Computed values

HgSrO2 in R-3m, Ag substituting for Hg (Ag(Hg)), 1 in every 7 substituted by r2SCAN meta-GGA -> cell parameter a 3.837 Å, c lattice constant 19.12 Å, mean dopant-site bond length (CN = 2) 1.948 Å, change in average atomic volume -0.456 %
chalcopyrite AgGaS2 in I-42d, Te substituting for Ga, 1 in 8 by r2SCAN meta-GGA -> cell parameter a 5.738 Å, c lattice constant 10.68 Å, mean dopant-site bond length (CN = 4) 2.679 Å, change in average atomic volume 2.042 %
AgPt2Mn in P2/m by r2SCAN meta-GGA -> cell parameter a 2.824 Å, unit cell dimension b 2.825 Å, c lattice constant 7.744 Å
GaZr4Ge7 in C2, Y substituting for Zr (Y(Zr)) (next to 10 Ge), 1 in every 16 substituted by r2SCAN meta-GGA -> cell parameter a 5.380 Å, unit cell dimension b 5.380 Å, c lattice constant 15.41 Å, mean dopant-site bond length (CN = 10) 2.959 Å, change in average atomic volume 0.950 %